Calculated properties

ordered Ga0.5Al0.5N(010) surface [Cm], 4.7 Å film
functional: PBEsol
ionization potential: 5.53 eV

HfZrO4 [I41/a], (110) surface, 7.1 Å film
functional: PBE
ionization potential: 5.77 eV

InGa4As5 [Imm2], (100) surface, 8.3 Å film
functional: PBE
ionization potential: 4.95 eV

ScInO3 [R-3], (0001) surface, 9.7 Å film
functional: PBE
ionization potential: 6.21 eV

InCu3O2(0001) surface [R-3m], 6.5 Å film
functional: LDA
ionization potential: 5.01 eV

SnBiSbTe4 [R3m], sheet, 1 layer
functional: LDA
remark: doubtful
ionization potential: 4.78 eV

ordered Mg0.5Cd0.5S(11-20) surface [R-3m], 3.8 Å film
functional: r²SCAN
ionization potential: 5.81 eV

ordered W0.5Mo0.5Se1.75Te0.25 [Pm], sheet, 1 layer
functional: PBE+D3(BJ)
remark: doubtful
ionization potential: 5.21 eV

scheelite hafnium germanate(001) surface, 5.3 Å film
functional: HSE06@PBE
ionization potential: 8.72 eV

ZnSO4 [I-4], (100) surface, 5.0 Å film
functional: PBEsol
ionization potential: 8.25 eV

elpasolite Rb2KCrF6(110) surface, 9.5 Å film
functional: PBE
ionization potential: 4.15 eV

HfTiO4 [Pmc21], (110) surface, 3.6 Å film
functional: LDA
ionization potential: 7.76 eV

carbon (C) [Fd-3m], (111)-oriented surface, 4.1 Å film, hydrogen-capped
functional: HSE06
ionization potential: 4.77 eV

ordered KCl0.6Br0.4(100) surface [C2/m], 6.6 Å film
functional: HSE06@PBE
ionization potential: 6.31 eV

ilmenite-type zinc metastannate(0001) surface [R-3], 4.8 Å film
functional: PBE
ionization potential: 6.74 eV

LiCl, (10-10) film, about 14 Å thick
functional: PBE
ionization potential: 7.49 eV

zinc blende indium(III) antimonide(110) surface [F-43m], 7.0 Å film
functional: PBE
ionization potential: 4.60 eV
measured: ionisation energy = 4.77 eV (single crystal, (110) face, photoelectric threshold)

1T-tin(IV) selenide [P-3m1], sheet, 1 layer
functional: HSE03
ionization potential: 6.39 eV

AlBAs2, (11-20) film, about 9 Å thick ({110} on the underlying cubic axes), with Sb for the outermost As
functional: HSE06
ionization potential: 5.16 eV

In4GaP5 [Imm2], (100) surface, 4.1 Å film
functional: r²SCAN
ionization potential: 5.63 eV

brucite (H2MgO2), sheet, 1 layer
functional: LDA
ionization potential: 4.74 eV

AlBN2 [Cm], (010) surface, 5.3 Å film
functional: HSE06@PBE
ionization potential: 5.91 eV

YScN2(110) surface [P4/mmm], 7.1 Å film
functional: PBE
ionization potential: 3.15 eV

zinc blende aluminium phosphide(110) surface [F-43m], 5.8 Å film
functional: PBE
ionization potential: 5.58 eV